First-principles data

Crystal & Symmetry & Functional & Result \\
\hline
cubic Cl$_6$LiPuRb$_2$ & Fm$\bar{3}$m & r2SCAN+U & Pu-projected spin moment magnitude from a calculation with spin-orbit coupling 4.52 Bohr magnetons; net spin moment μ$_S$ from a spin-orbit calculation 4.85 μB per formula unit \\
Cs3Np2ZrSe6 & C2/m & r2SCAN+rVV10 & Np-projected spin moment magnitude from a calculation with spin-orbit coupling 3.61 Bohr magnetons; Zr-projected spin moment magnitude from a calculation with spin-orbit coupling 0.41 Bohr magnetons \\